First-principles data

Q: What does HSE06 on r2SCAN geometries give for an O atom (bonded to 2 In and 1 Ga; 3.11 Å from the defect) at an O vacancy holding one H (charge -1; as H on metal; the missing O was bonded to 1 In and 2 Ga; nearest metals In at 1.8 Å, Ga at 1.8 Å, Ga at 2.4 Å, Zn at 2.8 Å and In at 2.9 Å) in amorphous In-Ga-Zn-O (In:Ga:Zn = 2:3:1) (remark: such values missed their lab check; a learned potential made the glass; metals trap two of the electrons, and in HSE06 such forms are almost never as stable as charge +1)?
A: The ¹⁷O quadrupole coupling C_Q (eQV_zz/h) is 5.32 MHz.

Q: What does HSE06 on r2SCAN geometries give for an O atom (bonded to 1 Ga and 2 Zn; 3.33 Å from the defect) at an O vacancy holding one H (charge -1; as H on metal; the missing O was bonded to 4 Zn; nearest metals Zn at 1.8 Å, Zn at 1.8 Å, Zn at 2.0 Å, Zn at 2.2 Å and Ga at 3.1 Å) in a-Ga-Zn-O (cation ratio Ga:Zn = 1:2) (remark: such values missed their lab check; a learned potential made the glass; it may ionize in a larger cell; metals trap two of the electrons, and in HSE06 such forms are almost never as stable as charge +1)?
A: The ¹⁷O quadrupole coupling C_Q (eQV_zz/h) is 3.11 MHz.

Q: What does HSE06 on r2SCAN geometries give for an O atom (bonded to 1 In and 2 Ga at 1.87 to 2.10 Å) in amorphous In-Ga-Zn oxide (In:Ga:Zn = 3:2:1) (defect-free, quenched sample 8) (remark: such values missed their lab check; a learned potential made the glass)?
A: The ¹⁷O quadrupole coupling C_Q (eQV_zz/h) is 6.38 MHz.

Q: What does r2SCAN meta-GGA give for an O atom (bonded to 3 Ga at 1.83 to 1.87 Å) in a-In-Ga-O (cation ratio In:Ga = 1:2) (defect-free, melt-quenched sample 7) (remark: such values missed their lab check; a learned potential made the glass)?
A: The ¹⁷O quadrupole coupling C_Q (eQV_zz/h) is 5.49 MHz and the asymmetry parameter of the nuclear quadrupole interaction is 0.24.

Q: What does r2SCAN meta-GGA give for an O atom (neighbours Zn at 2.02 Å (which has 4 O), In at 2.10 Å (5 O), In at 2.25 Å (6 O), In at 2.28 Å (6 O); 2.65 Å from the defect) at an O vacancy holding one H (charge +1; as H on metal; the missing O was bonded to 3 In and 1 Zn; nearest metals In at 2.0 Å, Zn at 2.2 Å, In at 2.2 Å, In at 2.7 Å and Zn at 3.3 Å) in a-In-Zn-O (cation ratio In:Zn = 2:1) (remark: such values missed their lab check; a learned potential made the glass)?
A: The ¹⁷O quadrupole coupling C_Q (eQV_zz/h) is 2.69 MHz and the asymmetry parameter of the nuclear quadrupole interaction is 0.68.

Task: estimate the r2SCAN meta-GGA result for an O atom (bonded to 4 In; 3.20 Å from the defect) at interstitial H (charge +1; as a hydroxyl; nearest metals In at 2.5 Å, In at 2.5 Å, In at 2.8 Å, In at 3.0 Å and In at 3.3 Å) in amorphous In-Ga-Zn-O (In:Ga:Zn = 4:1:1) (remark: such values missed their lab check; a learned potential made the glass).
Answer: ¹⁷O quadrupole coupling C_Q (eQV_zz/h) -2.38 MHz and asymmetry parameter of the nuclear quadrupole interaction 0.74

Q: What does LAK on r2SCAN geometries give for an O atom (bonded to 4 Zn; 3.43 Å from the defect) at an O vacancy (charge +2; the missing O was bonded to 4 Zn; nearest metals Zn at 1.9 Å, Zn at 2.0 Å, Zn at 2.2 Å, Zn at 2.5 Å and Zn at 3.4 Å) in amorphous In-Ga-Zn oxide (In:Ga:Zn = 1:1:4) (remark: such values missed their lab check; a learned potential made the glass; includes a lasting rearrangement of the glass; the sign means little, as η is near 1)?
A: The ¹⁷O quadrupole coupling C_Q (eQV_zz/h) is -2.11 MHz.

Q: What does HSE06 on r2SCAN geometries give for an O atom (bonded to 4 Zn; 3.69 Å from the defect) at interstitial H (charge +1; as a hydroxyl; nearest metals Ga at 2.5 Å, Zn at 2.6 Å, Zn at 2.9 Å, Zn at 2.9 Å and Zn at 3.0 Å) in a-Ga-Zn-O (cation ratio Ga:Zn = 1:5) (remark: such values missed their lab check; a learned potential made the glass; the sign means little, as η is near 1)?
A: The ¹⁷O quadrupole coupling C_Q (eQV_zz/h) is -2.14 MHz.

Task: estimate the HSE06 on r2SCAN geometries result for an O atom (bonded to 2 In and 1 Zn; to 3 In and 1 Zn without the defect; 3.52 Å from the defect) at interstitial H (charge +1; as a hydroxyl; nearest metals Zn at 2.4 Å, In at 2.6 Å, In at 2.7 Å, In at 3.0 Å and In at 3.1 Å) in a-In-Zn-O (cation ratio In:Zn = 5:1) (remark: such values missed their lab check; a learned potential made the glass).
Answer: ¹⁷O quadrupole coupling C_Q (eQV_zz/h) 4.11 MHz

Task: estimate the r2SCAN meta-GGA result for an O atom (bonded to 2 Ga and 1 Zn; 3.01 Å from the defect) at an O vacancy holding two H (charge +2; as one H on metal and a hydroxyl; the missing O was bonded to 1 In, 1 Ga and 1 Zn; nearest metals Zn at 1.9 Å, Ga at 2.1 Å, In at 2.9 Å, Ga at 3.3 Å and Ga at 3.3 Å) in amorphous In-Ga-Zn oxide (In:Ga:Zn = 1:2:1) (remark: such values missed their lab check; a learned potential made the glass).
Answer: ¹⁷O quadrupole coupling C_Q (eQV_zz/h) 5.09 MHz and asymmetry parameter of the nuclear quadrupole interaction 0.38

Q: What does HSE06 on r2SCAN geometries give for an O atom (bonded to 1 In and 3 Zn; 3.34 Å from the defect) at an O vacancy with one H 4.4 Å away (charge +1; as H on metal; the missing O was bonded to 2 Ga and 1 Zn; the metals nearest to the vacant site are Ga at 1.8 Å, Ga at 2.0 Å, Zn at 2.7 Å, Zn at 2.9 Å and Zn at 3.2 Å) in amorphous phase of InGaZnO₄ (3 K/ps quench) (remark: such values missed their lab check; a learned potential made the glass)?
A: The ¹⁷O quadrupole coupling C_Q (eQV_zz/h) is 0.89 MHz.

Task: estimate the HSE06 on r2SCAN geometries result for an O atom (bonded to 2 In and 2 Zn; 3.72 Å from the defect) at interstitial H (charge -1; as H on metal; nearest metals In at 1.8 Å, Ga at 1.9 Å, Zn at 2.5 Å, Zn at 3.2 Å and In at 3.3 Å) in amorphous In-Ga-Zn-O (In:Ga:Zn = 2:1:3) (remark: such values missed their lab check; a learned potential made the glass; usually not the lowest form at this charge; includes a lasting rearrangement of the glass).
Answer: ¹⁷O quadrupole coupling C_Q (eQV_zz/h) -2.85 MHz